Calculations on vanadium replacing Si in zinc-blende GeSi with r2SCAN meta-GGA yield a minimum V–Ge interatomic distance in charge state -1 of 2.43 Å and a V displacement from the ideal lattice site, charge state -1 of 0.10 Å.